Calculated properties

Compound; Case; Functional; Remark; Result
threefold-coordinated Ga atom with one dangling bond and three N neighbours, near the interface between SiO2 and the polar faces of Al0.25Ga0.75N; 0.6 Å into the Al0.25Ga0.75N from interface 1, the metal face, (0001), of Al0.25Ga0.75N against SiO2, total charge 0, reaction: among the atoms of Ga-Cl + H2O, a step that breaks Al-Cl and forms Al-O; r²SCAN+rVV10; "one path at one site in one model; a more direct path may be much lower; may include a change elsewhere in the stack; not checked against measurements"; TS energy vs. isolated neutral passivated site + H2O(g) 0.11 eV
H interstitial in amorphous In-Mg-O (In:Mg = 5:1); number of atoms: 145, sample index: 4, Fermi level: CBM, reference: ½H2; HSE06; "a learned potential made the glass; not checked against measurements; includes a lasting rearrangement of the glass"; minimum formation energy across sites in the -1 charge state (O–H configuration with two electrons trapped nearby) 0.38 eV
the gas-phase insertion Pt(MeCp)(CH3)3 + SiHCl → Pt(SiHClCH3)(MeCp)(CH3)2; -; transition-state theory with Eckart tunneling on ωB97M-V//ωB97X-D3(BJ); "this method missed its lab check on rates; may be far slower at low pressure"; "log10 of the reaction efficiency k/k_coll at 100 °C in the high-pressure limit -9.6; log10 of the reaction efficiency k/k_coll at 200 °C in the high-pressure limit -9.0; log10 of the reaction efficiency k/k_coll at 300 °C in the high-pressure limit -8.5; log10 of the reaction efficiency k/k_coll at 400 °C in the high-pressure limit -8.1"
single Ru adatom at an A step (with a square microfacet), with Ni in every third site of its edge, of Ru(0001); -; PBEsol; "the same calculation in r2SCAN+rVV10 missed its lab check on barriers; functionals disagree on its spin; the added element's arrangement is assumed"; "hop barrier on the terrace at the top of the step 0.784 eV; diffusion barrier for hopping along the lower step edge 1.592 eV; step-down diffusion barrier via the hopping mechanism, relative to the upper-edge site 0.966 eV; EES (hopping), descent saddle relative to terrace saddle 0.485 eV; Ehrlich-Schwoebel (ES) barrier, exchange mechanism, as descent saddle minus terrace saddle 0.122 eV"
the reaction Ni(tmeda)Cl2* → NiCl2* + tmeda* on Ni(111); tmeda: tetramethylethylenediamine; r²SCAN+rVV10//rev-vdW-DF2; "the same calculation in rev-vdW-DF2 missed its lab check; may be bound too weakly, as this method favours another spin; the barrier may be far too high, as the path may not begin at the reactant's lowest pose; it probably has a faster way to split; only an estimate, as no saddle converged"; "activation energy from the adsorbed reactant 0.32 eV; saddle-point energy with respect to the gaseous reactant -2.06 eV"
wurtzite Zn0.67Mg0.33O with Ca on 16.7% of the cation sites; stress-free, one quasi-random Zn24Mg16Ca8O48 cell; PBEsol; not checked against measurements; "unit-cell edge length a 3.344 Å; c-axis lattice parameter 5.176 Å"
reaction Al(CH3CH(CH2)CH3)(dmap)* → Al(CH3CH(CH2)CH3)* + dmap* on Al-terminated NiAl(100); dmap: 1-dimethylamino-2-propoxide; r²SCAN+rVV10//rev-vdW-DF2; "the same calculation in rev-vdW-DF2 missed its lab check; DFT didn't follow the whole path"; activation energy from the adsorbed reactant 0.93 eV
H interstitial in amorphous In-Sn-O (In:Sn = 5:1); simulation cell of 155 atoms, sample ID 5; HSE06; "a learned potential made the glass; not checked against measurements; the RPA puts such levels lower in energy"; "level depth EC − ε(+1/-1) with each charge at its own most stable site (charge -1 limited to the hydride form) -1.63 eV; E_CBM − ε(+1/-1), each charge state in its own ground-state site -1.27 eV"
beta-Si3N4; substitutional selenium on the nitrogen site, charge -2, spin 1/2, on the N site with 3 Si at a mean 1.74 Å, about C1 symmetry, nucleus: Si with 4 N at 1.70 to 1.75 Å, 5.51 Å from the atom with the most spin; DD-PBE0 on HSE06 geometries; this charge is never the stable one; net spin within the atom's Voronoi cell 0.004 electrons
monoclinic ZrO2; substitutional carbon on the oxygen site, O site, CN = 4 (Zr), d_avg = 2.21 Å, M = 1 μB (q = -1), 0 μB (q = -2); DD-r²SCAN; one charge is never the lowest (negative U); "total mass-weighted distortion ΔQ (-1/-2) 1.91 amu^½ Å; largest shift in atomic position between the relaxed -1 and -2 charge states 0.11 Å"
hydroxylated (-111) facet of m-HfO2 bearing 2.3 terminal and 2.3 bridging OH groups plus 2.3 adsorbed H2O per nm²; "surface Hf atom (bonded to 6 O, and to O of the adsorbate; 2.0 Å below the adsorbate-free surface's top heavy atom) beside intact adsorbed H2O, surface concentration Γ = 0.76 nm⁻²"; HSE06 ΔSCF on r²SCAN+rVV10 geometries; "its lab check passed, but had no case like this; less sure for a transition metal in a compound"; Hf 4f7/2 binding energy shift relative to the substrate peak 0.28 eV
antipolar orthorhombic ZrO2 (Pbca) with Al substituting 12.5% of cation sites and 3.12% compensating O-site vacancies, dopants ordered plane by plane into adjacent cation planes perpendicular to the polar phase's b axis; relaxed lattice, Zr28Al4O62 simulation cell; r²SCAN+rVV10; -; V/N_cation 32.79 Å³